Computed values

an extra Tl atom in hydrogenated amorphous silicon nitride (SiN:H) with 20% H, charge +1, Fermi level at mid-gap, mean over cells' lowest sites; r2SCAN+rVV10 on r2SCAN geometries (remark: not checked against measurements; the glass is a bond-switching model; the guest binds to a flaw of the glass in some cells); insertion energy relative to bulk Tl: 0.75 eV; solution energy relative to a free thallium atom: -1.61 eV
CuAu-ordered GaAlAs2 (P-4m2), Er-on-Ga substitution (ErGa), ordered alloy, under the most favorable growth conditions for the defect, Δμ_Er = -2.62 eV and Δμ_Ga = 0 eV relative to the elemental phases; r2SCAN with HSE06 band edges (remark: the guest's 4f shell is frozen; not checked against measurements); defect formation energy at the valence band maximum (q = 0): 2.01 eV; midgap formation energy: 2.01 eV
an SnS-type monolayer of GeSe, at +2% biaxial strain, relaxed from a polar start; DFT-r2SCAN (remark: not checked against measurements); lattice constant along the armchair (AC) axis: 4.848 angstrom; lattice constant along the zigzag direction: 3.828 angstrom; thickness t between the top and bottom planes of atoms: 2.60 angstrom; polar metal displacement (armchair direction): 0.708 angstrom; in-plane component of the 2D polarization: 500 pC/m; cation effective charge over the full polar displacement: 4.1 e
4H-SiC (P63mc), vacancy–H complex (V(C)–H(i)), 4H polytype, charge state +1, point group Cs; RPBE at r2SCAN's lattice (remark: may depend on the cell's size and k-points); defect bond length d_H-Si (shortest): 1.573 angstrom
gaseous GaCl(OiPr), name: chloro(isopropoxo)gallium; ωB97X-D3(BJ); net Hirshfeld charge on the Ga atom: 0.41 e; net Hirshfeld charge on the Cl atom: -0.23 e; net charge on the O-i-Pr group from Hirshfeld population analysis: -0.18 e; Hirshfeld spin on Ga: 0.67; Hirshfeld spin on Cl: 0.14; Hirshfeld spin population of the OiPr group: 0.19
O vacancy in TiN(001)/a-Ta2O5/TiN(001), N = 8.6×10¹³ cm⁻², 2.1 Å from the electrode's outermost plane at interface 2, site with 2 Ta and 1 Ti bonds; DFT-r2SCAN (remark: one site in one model; not checked against measurements); defect formation energy at the electrode Fermi level, referenced to O2 molecules: 6.23 eV; energy of O uptake by the electrode from this site onto an interior N site, the N relocating towards or into the interface (negative when downhill): 6.72 eV; gettering energy of this site's O at pre-existing N vacancies in the electrode (negative = favorable): 1.52 eV; E(O moved to nearer interface) − E(O at this site): 3.32 eV
amorphous HfO2 with 6.7 OH/nm², reaction O-H* + Hf(NEtMe)4 → O-Hf(NEtMe)3* + HNEtMe (Hf(NEtMe)4 = tetrakis(ethylmethylamido)hafnium) at a full inhibitor layer of bis(dimethylamino)dimethylsilane (bound by SiMe2(NMe2)2 + H* → SiC4H12N* + C2H7N; 1.7 per nm²), less one molecule per cell,, surface cell area 1.19 nm²; r2SCAN+rVV10 (remark: one patch of a glass that a learned potential made; other bonds change too); reacting H-N distance at the transition state: 1.23 angstrom; reacting Hf-O distance at the transition state: 2.25 angstrom; reacting O-H distance at the transition state: 1.22 angstrom; reacting Hf-N distance at the transition state: 2.17 angstrom
hexagonal La2O3, Sr-on-La substitution (SrLa), atoms exchanged with reservoirs of the pure elements; r2SCAN with HSE06 band edges (remark: not checked against measurements); midgap formation energy: 2.13 eV; ground-state defect charge for EF − EV = Eg/2: -1 e
N2 adsorbed on the clean TiN(100) surface, intact molecule, surface coverage 0.86 nm^-2; vdW-DF2 (remark: the same calculation in r2SCAN+rVV10 missed its lab check); E_slab+ads − E_slab − E_ads,free: -0.43 eV
Al2O3 on (0001)-oriented GaN, model's 14 Ga atoms bonded to three N and one O in the GaN in a stack; PBEsol on HSE06 geometries (remark: atoms' shifts narrowly missed their lab check; one small model of the interface; the glass has partly ordered); average initial-state binding-energy shift ΔEB of the Ga 2p level from its mean in the interior of the GaN: -0.08 eV; lowest initial-state Ga 2p BE shift with respect to the average line position in the GaN interior: -0.29 eV; highest initial-state contribution to the Ga 2p XPS shift from the mean line inside the GaN: 0.15 eV
m-ZrO2, W-on-Zr substitution (WZr), atoms exchanged with reservoirs of the pure elements; DFT-HSE06 (remark: a hybrid suits this metal reservoir poorly; not checked against measurements); midgap formation energy: 4.87 eV; ground-state defect charge for EF − EV = Eg/2: 2 e; defect formation energy at the valence band maximum (q = +2): -0.40 eV; defect formation energy at the valence band maximum (q = +1): 2.57 eV; defect formation energy at the valence band maximum (q = 0): 6.12 eV; defect formation energy at the valence band maximum (q = -1): 11.27 eV
gas-phase dissociation ZnH(NHtBu) → ZnH + NHtBu; ωB97M-V//ωB97X-D3(BJ) (remark: not checked against measurements); dissociation energy at 0 K: 3.36 eV
α-Al2O3, Ar at an interstitial site (Ar(i)); DFT-r2SCAN (remark: the guest may have taken a host atom's site; may be far off, from a poor partition); argon Bader net charge at a total defect charge of +2: -0.11 e
wurtzite ZnO (P63mc), Ag on Zn's site next to S on O's site, charge +3; DFT-r2SCAN (remark: such values missed their lab check, which had only other elements); Zn 2p BE(defective) − BE(pristine), initial state only, single atom, higher-valued of 2 kinds of site at 3.5 Å from the defect centre: 1.00 eV; Zn 2p XPS binding energy shift from the pristine host (initial-state approximation, one atom 3.7 Å away from the defect center): 1.60 eV; Zn 2p XPS binding energy shift from the pristine host (initial-state approximation, one atom 4.0 Å away from the defect center): 1.47 eV
clean W(110) surface, reaction HfCp(NMe2)3 → C11H22HfN3* + H* (by C-H scission; HfCp(NMe2)3 = (cyclopentadienyl)tris(dimethylamido)hafnium) at a full inhibitor layer of hexafluoroacetylacetone (enol) (bound by Hhfac → C5HO2F6* + ½ H2; 2.0 per nm²), 1.48 nm² slab cell, gas phase at 10 Pa; transition-state theory on rev-vdW-DF2//r2SCAN+rVV10 (remark: not checked against measurements; with estimated vibrations); Arrhenius activation energy of the reaction from the adsorbed state at 250 °C: 0.35 eV; log10 of the first-order rate constant for reaction of the adsorbed species, in s⁻¹, at 250 °C: 4.8; log10 of the probability of reaction per gas-surface collision at 250 °C: -7.5
Be-doped polar orthorhombic HfO2 (Pca2₁) with Be on 6.25% of cation sites and charge-compensating vacancies on 3.12% of O sites, zero stress, single Hf30Be2O62 SQS, single domain, axis 1 ∥ long axis, axis 3 ∥ P (fluorite reference); DFT-PBEsol (remark: not checked against measurements); C44: 76 GPa; C55: 69 GPa; C66: 101 GPa
elementary step *AlH → *Al + *H on Co(0001); rev-vdW-DF2 (remark: this method puts whole depositions too far uphill); reaction energy E_rxn, non-interacting separate adsorbates: -0.13 eV
amorphous multicomponent oxide with In, Ga and Zn cations in a mole ratio of 2:1:1, O atom (bonded to 3 In and 1 Ga at 1.82 to 2.35 Å), sample 4, generated by quenching, no defect introduced; HSE06 on r2SCAN geometries (remark: such values missed their lab check; a learned potential made the glass); nuclear quadrupole coupling constant C_Q of ¹⁷O: -3.53 MHz
SiBr4 adsorbed on Si-terminated t-MoSi2(112); optB88-vdW//rev-vdW-DF2 (remark: the same calculation in rev-vdW-DF2 missed its lab check); chemisorption or physisorption energy (negative if bound): -0.65 eV; formation energy referenced to gas-phase HBr, SiH4 and H2: -3.74 eV
SrTiO3 perovskite (1 In replacing Ti, 1 H interstitial, 4-f.u. cell), minimum-energy configuration among those sampled, fully optimized, P1 symmetry, a ≤ b ≤ c in pseudocubic notation; DFT (LDA) (remark: not checked against measurements; the cell is polar, so this may be a frozen ferroelectric's response; omits the quantum motion that keeps real SrTiO3 non-polar; includes local shifts around the defects); ionic polarisation (point-charge model, formal valences): 12.8 μC cm⁻²
Cu at the Σ7 (321)[-111] symmetric tilt grain boundary in bcc Mo, substituting for Mo, 1.08 solute atoms per nm²; PBEsol + Landauer transport (remark: the same calculation in r2SCAN missed its lab check on pure metals' clean boundaries; may not be converged); impurity-induced excess boundary resistance (resistance × area): 0.081 fΩ m²; RA product: 0.820 fΩ m²; mean electron reflectivity: 50.3 %; area-normalized Landauer conductance: 0.6130 ×10¹⁵ S/m²
InGaZnO4 (P2/m), Re on Ga's site, with its cations ordered, net spin 1 μB at charge +3 and 2 μB at charge +2; DD-r2SCAN (remark: such values missed their lab check); vertical emission energy for recombination of a conduction band electron with the defect in charge state +3: 1.47 eV; Franck-Condon photoionization energy for electron release from charge +2: 3.58 eV; vertical emission energy for radiative hole capture at charge state +2: 0.50 eV; vertical hole photoionization energy of the defect in charge state +3: 2.61 eV
TiSi2 (Fddd), Rh-on-Si substitution (RhSi), a < b < c; RPBE (remark: not checked against measurements); relative formation energy of Rh (most stable site = 0) under extreme Ti-rich conditions, at which a native defect forms at no energy cost: 0.00 eV; relative formation energy of Rh (most stable site = 0) under extreme Si-rich conditions, at which a native defect forms at no energy cost: 4.53 eV; ΔEf relative to the most stable Rh site (midpoint chemical potentials): 2.00 eV
4H-SiC (P63mc) with Te on 6.25% of the Si sites (3.0×10²¹ cm⁻³), periodic array of neutral dopants, site beside 4 C (quasi-cubic), at the undoped r2SCAN lattice, site symmetry m, no spin-orbit coupling; TASK on r2SCAN geometries (remark: not checked against measurements; its carriers are neither clearly free nor bound; the conduction band edge is ill-defined); shift on doping of the fourth-lowest level into which the conduction band edge splits: 0.079 eV; spectral weight of the fourth-lowest level into which the conduction band edge splits: 18 %
interstitial boron at the commensurate Ti(0001)/Al3Sc(111) interface, 1 solute per 0.87 nm², 1:4 surface unit cell match, twist angle 0°, Ti strain -1.6% and -1.6%; DFT-r2SCAN (remark: not checked against measurements; an idealized interface, with no sites tried inside the Ti; a lower, rearranged form isn't counted; the conductor would break within itself first); fracture-surface segregation energy of an interstitial solute relative to bulk Al3Sc, solute on the Al3Sc side (negative if bound): -1.01 eV
HfZrO4 (Pc), N on O's site, polar orthorhombic phase, Hf and Zr in alternate (001) planes, charge +3, at a 3-fold site of O, C1 symmetry; DFT-r2SCAN (remark: the structure may be metastable in r2SCAN); mean separation of the defect's nitrogen atom from 2 neighbouring oxygen atoms: 1.451 angstrom; total spin magnetic moment: 0 μB
layer of adsorbed CH3 on the Si-terminated IrSi(011) slab (axes labelled so that b < a < c), supercell area of 1.57 nm²; rev-vdW-DF2 (remark: the surface itself rearranges; a forced packing, past saturation); Φ(θ = 12.7 nm⁻²): 3.98 eV; mean atoms-in-molecules (Bader) net charge per adsorbate at 12.7 per square nanometre: -0.46 e
ZrSiO4 (I41/amd), B at an interstitial site (B(i)), in the lowest-lying minimum on its diffusion path; DFT-PBEsol (remark: not checked against measurements); lowest eigenvalue of the elastic dipole tensor in charge state +3, with the Fermi level at the VBM (positive for lattice expansion): 2.8 eV; P2 (principal elastic dipole components ordered P1 ≤ P2 ≤ P3, positive = expansive), q = +3, EF = E_VBM: 7.2 eV; highest principal component of the elastic dipole tensor, P_max (charge state +3, Fermi level at the valence band maximum, positive for expansion of the host): 12.2 eV
the reaction cyclo[CCH(O)CH2CH2CCHCH2CH]* → CCHCH2CHCCH2CH2CHO* on Ir(111); r2SCAN+rVV10//rev-vdW-DF2 (remark: the same calculation in rev-vdW-DF2 missed its lab check); barrier height from the adsorbed reactant to the transition state: 0.88 eV
decomposition of adsorbed Ni(cyclo[CCHCHCHCH]) to an adsorbed nickel atom and adsorbed cyclo[CCHCHCHCH] on the NiAl(110) surface terminated by both aluminum and nickel; rev-vdW-DF2 (remark: this method missed its lab check; no saddle was found on the path); energy of the highest point on the proposed path relative to the adsorbed reactant: 0.96 eV
C (Fd-3m), substitutional Mg impurity (MgC), defect density 1e20 cm-3, +1 charge state, 3 unpaired spins, electron-phonon scattering not included; HSE06 (partly with r2SCAN force constants) + T-matrix and Boltzmann transport (remark: the same calculation in r2SCAN missed its lab check on dopants that give free carriers; leaves out scattering by the defect's spin or reorientation; from a small supercell, whose images affect the defect strongly); mode-averaged phonon-defect scattering rate at ν = 4 THz: 2.2 ns⁻¹; mode-averaged phonon-defect scattering rate at ν = 6 THz: 530 ns⁻¹; mode-averaged phonon-defect scattering rate at ν = 8 THz: 48 ns⁻¹; mode-averaged phonon-defect scattering rate at ν = 12 THz: 53 ns⁻¹; mode-averaged phonon-defect scattering rate at ν = 16 THz: 120 ns⁻¹; mode-averaged phonon-defect scattering rate at ν = 24 THz: 110 ns⁻¹
N-for-S substitution in suspended single-layer SnS with puckered (phosphorene-like) structure; r2SCAN+rVV10 (remark: such values missed their lab check); (+1/0) CTL above the VBM: 0.05 eV; (+1/0) CTL below the CBM: 1.82 eV; position of the +1/0 defect transition level relative to E_vac: -4.90 eV; (0/-1) CTL above the VBM: 0.54 eV; (0/-1) CTL below the CBM: 1.33 eV; position of the 0/-1 defect transition level relative to E_vac: -4.41 eV